## O6ReTa in P1
r2SCAN results
formation energy per atom: -2.3 eV atom⁻¹

## AlO6Pd2 in Pbcn, (120) surface
r2SCAN results
work function: 7.2 eV

## Li5Se49Ta24 in Cm, (001) surface
r2SCAN+rVV10 results
surface energy: 0.1 J/m^2

## C2GaV5 in Immm, (015) surface
r2SCAN results
surface energy: 2.8 J/m^2

## palmierite-type strontium orthovanadate
r2SCAN results
compression modulus: 91 GPa

## AsSiV in Pnma
PBEsol results
net spin moment: 0.0 μB per atom

## SrLa2AlThN3 in I4mm
r2SCAN results
ρ_calc: 6.21 g/cm³
energy above the lowest-energy combination of other phases: 73 meV atom⁻¹
cohesive energy per atom: 5.44 eV atom⁻¹
electronic density of states at the Fermi level N(E_F): 0.28 per eV per atom

## Ca4Al2Sb2Se3 in P63/mmc
r2SCAN results
compression modulus: 51 GPa